DFT results

When La4AlGa3O12 (space group R-3) is calculated with PBE+D3 (remark: doubtful: it includes the strain energy of another functional's geometry), the formation energy per atom is -2.84 eV atom⁻¹.

We ran r²SCAN on YSc3In4Al4N12 (space group P3m1) and found that its harmonic mean of the directional hole effective masses is 0.727 mₑ and its mixing energy relative to ScInAlN3 and YInAlN3 in the P3m1 structure is 8.719 meV atom⁻¹.

We ran r²SCAN on In substituting for Sn in SnSi3 (space group R-3m) (1 in 8) and found that its substitutional energy is 0.28 eV.

When a two-dimensional (2D) nanosheet of PbI2 (space group P63mc) (thickness of 3 layers) is calculated with PBEsol+D3(BJ), the ionization potential (IP) is 6.19 eV.